First-principles data

| Formula | System | Theory | Remark | Removal energy (at the easiest site found, with any ligands taken from the surface) [eV] |
|---|---|---|---|---|
| initially bare amorphous InGaZnO4 surface after substitution of 2 Br for each of 6.0 O atoms per nm² | removal of one surface atom as GaBr3(g), 1.16 nm² cell | RPBE//r²SCAN+rVV10 | not checked against measurements; a rebuilt layer, which a real surface needn't reach; an upper bound; one patch of a glass that a learned potential made | 1.29 |
| Cu(100) surface carrying 11.8 adsorbed oxygen atoms per nm², with no termination before adsorption | removal of one surface atom as CuO(g), 1.01 nm² cell | RPBE//r²SCAN+rVV10 | not checked against measurements; a rebuilt layer, which a real surface needn't reach; an upper bound | 4.04 |
| Pt(111) surface carrying 5.0 adsorbed chlorine atoms per nm², with no termination before adsorption | removal of one surface atom as PtCl2(g), 0.80 nm² cell | r²SCAN+rVV10 | not checked against measurements; an upper bound | 4.71 |
| rearranged form of hydroxylated hexagonal La2O3(0001), with OH, after replacing 10.0 OH per nm² by F | removal of one surface atom as LaF3(g), 1.20 nm² cell | rev-vdW-DF2//r²SCAN+rVV10 | not checked against measurements; a rebuilt layer, which a real surface needn't reach; an upper bound | 5.53 |
| Mo(110) surface carrying 1.2 adsorbed fluorine atoms per nm², with no termination before adsorption | removal of one surface atom as Mo(g), 0.84 nm² cell | RPBE//r²SCAN+rVV10 | not checked against measurements; an upper bound | 6.50 |
| fluorinated wurtzite ZnO(0001) (5.6 bridging F/nm²) after adsorption of 5.5 HF/nm² | removal of one surface atom as H2O(g), 1.08 nm² cell | rev-vdW-DF2//r²SCAN+rVV10 | not checked against measurements; a rebuilt layer, which a real surface needn't reach; an upper bound; the polar slab has an unscreened field | 2.21 |
| Al(110) surface carrying 2.2 adsorbed oxygen atoms per nm², with no termination before adsorption | removal of one surface atom as Al(g), 0.90 nm² cell | rev-vdW-DF2//r²SCAN+rVV10 | not checked against measurements; an upper bound | 3.58 |
| initially bare a-HfO2 with 2.5 HBr adsorbed per nm² | removal of one surface atom as H2O(g), 1.20 nm² cell | HSE06//r²SCAN+rVV10 | not checked against measurements; a rebuilt layer, which a real surface needn't reach; an upper bound; one patch of a glass that a learned potential made | 1.25 |
| initially bare (10-10)-oriented AlN after a surface uptake of 4.3 × 10¹⁴ HBr/cm² | removal of one surface atom as AlBr3(g), 0.93 nm² cell | r²SCAN+rVV10 | not checked against measurements; an upper bound | 7.49 |
| Si0.5Ge0.5(100)-(2×1), with one H on each dimer atom, after adsorbing 0.8 O per nm² | removal of one surface atom as GeO(g), 1.23 nm² cell | HSE06//r²SCAN+rVV10 | not checked against measurements; a rebuilt layer, which a real surface needn't reach; an upper bound; one random arrangement of the alloy | 4.56 |
| H-covered Ge(100) at 6.3 H atoms/nm², starting from the clean p(2×2) buckled-dimer surface | removal of one surface atom as GeH2(g), 1.28 nm² cell | r²SCAN+rVV10 | not checked against measurements; an upper bound | 5.28 |
| Cl-covered Si(100) at 13.5 Cl atoms/nm², starting from the clean p(2×2) buckled-dimer surface | removal of one surface atom as SiCl3(g), 1.18 nm² cell | r²SCAN+rVV10 | not checked against measurements; a rebuilt layer, which a real surface needn't reach; an upper bound | 2.33 |